First-principles data

r2SCAN predicts that Cu4YP2 in P42/mnm has a volume of 14.0 Å³ per atom.

r2SCAN gives Ni2TbB2 in C2/c an absorption of a small sphere in water (400 to 700 nm) of 19 μm²/μm³ and an absorption of a small sphere in water (700 to 1350 nm) of 6.1 μm²/μm³.

r2SCAN predicts that Sr2ZnPtO6 in R-3 has a log moment slope with log volume of 0.05 and a hydrostatic bulk modulus of 145 GPa.

r2SCAN gives SrRh3Ge2 in Imma a mean Bader basin volume (Sr) of 17.7 Å³, a mean Bader basin volume (Rh) of 19.4 Å³ and a mean Bader basin volume (Ge) of 14.6 Å³.

HSE06 gives CoRb5O2Se in P4/mmm a computed band gap of 2.17 eV.

r2SCAN gives V2AcRb3O8 in P-3m1 an electron mass (in the ab plane) of 1.6 m_e and an electron mass (along c) of 3.0 m_e.

r2SCAN gives PdK2C2 in P-3m1 an elastic constant (C11) of 40.0 GPa, an elastic constant (C12) of 18.5 GPa, an elastic constant (C13) of 11.3 GPa, an elastic constant (C33) of 263 GPa, an elastic constant (C44) of 5.8 GPa and an elastic constant (C14) of -3.1 GPa.

r2SCAN predicts that Mg2SrNaF7 in Imma has a volume of 12.8 Å³ per atom.